| formula | case | functional | bond length from Ba to the phosphoryl O of the ligand [Å] | shortest bond distance between barium and an aqua ligand [Å] | Ba–H2O bond length (max) [Å] |
|---|---|---|---|---|---|
| aqueous [Ba(HPO4)(H2O)7] | distorted dodecahedral, singlet, ligand bound by 1 phosphoryl O, protonated at phosphoryl O; ligand, in any protonation state: phosphate | B3LYP-D4/C-PCM with no outer waters | 2.685 | 2.805 | 2.912 |